Simulation summary

* CdH2O2 (space group P-3m1), sheet, 4 layers: rev-vdW-DF2 (remark: doubtful) harmonic mean of the directional hole effective masses 1.067 mₑ
* monoclinic BiSbSeTe2 (space group C2/m, No. 12): r2SCAN+D3(BJ) harmonic mean of the directional hole effective masses 0.143 mₑ